HSE06 gives Mg2GaAl3O8 in Cm a calculated largest gap near EF of 5.182 eV and a calculated energy separation between the highest filled and lowest empty states of 5.182 eV.